## CaMg2Sb2 in P-3m1, (10-12) surface, ending in Sb over Mg
r²SCAN+rVV10 results
tensile surface stress averaged over directions: 0.1 N/m

## monoclinic HfO4Zr in Pc, defect pair of a Ga atom occupying a Hf lattice site and a Sr atom occupying a Hf lattice site (GaHf–SrHf), ordered alloy
DFT-r2SCAN results
remark: the host may rearrange around Ga_Hf–Sr_Hf(0)
binding energy (positive if they attract) (Ga_Hf(0) + Sr_Hf(0) → Ga_Hf–Sr_Hf(0)): 1.21 eV